Computed values

Task: estimate the HSE06 result for RbUO3Cl [No. 11] (+2% [100] uniaxial strain).
Answer: calculated bandgap 3.82 eV

Q: What does HSE06 give for MgGeZn4O6 [No. 143]?
A: The calculated bandgap is 2.75 eV.

Task: estimate the SCAN0 result for Ag2SnS2Te [No. 36] (+1.5% [100] uniaxial strain, lateral dimensions fixed).
Answer: calculated bandgap 1.98 eV

Q: What does HSE06 give for ordered Mg0.4Cd0.6Se [No. 119]?
A: The calculated bandgap is 2.20 eV.

Q: What does r2SCAN give for MgHf2Ni9 [No. 123] (+0.8% (001) biaxial strain)?
A: The calculated bandgap is 0.00 eV.

Task: estimate the rev-vdW-DF2 result for ordered In0.625Ga0.375Se [No. 156] (+2% [11-20] uniaxial strain, lateral dimensions fixed) (remark: doubtful: the gap is so narrow that the bands may be crossed or inverted).
Answer: calculated bandgap 0.13 eV

Q: What does r2SCAN give for Cr2Hf2C3 [No. 160] (+1% (10-10) biaxial strain)?
A: The calculated bandgap is 0.00 eV.

Task: estimate the GLLB-SC result for InAlPAs [No. 25] (pressurized to 6 GPa).
Answer: calculated bandgap 1.90 eV

Task: estimate the HSE06+D3 result for GeF4 [No. 15] (+3% (010) biaxial strain).
Answer: calculated bandgap 8.34 eV

Task: estimate the mBEEF result for Pb4ZnS4Te [I4/m].
Answer: calculated bandgap 0.69 eV

Task: estimate the PBE0 result for LiCd2InSe4 [I-42m] (+3% biaxial strain in the (001) plane).
Answer: calculated bandgap 2.57 eV

Experiment gives unstrained GeSe (orthorhombic, Pnma) a band gap of 1.16 eV.
Task: estimate the HISS result for GeSe [No. 194] (-2.4% (10-10) biaxial strain).
Answer: calculated bandgap 0.00 eV

Q: What does r2SCAN+rVV10 give for Ga5NPAs3 [No. 8]?
A: The calculated bandgap is 0.20 eV.

Q: What does GLLB-SC give for GeH4 [No. 217]?
A: The calculated bandgap is 10.61 eV.

Q: What does HSE06 give for Nb2GaAl3 [R-3m]?
A: The calculated bandgap is 0.00 eV.

Task: estimate the GW (G0W0@r2SCAN) result for C6H8N2 [No. 14] (pressurized to 1.5 GPa).
Answer: calculated bandgap 5.02 eV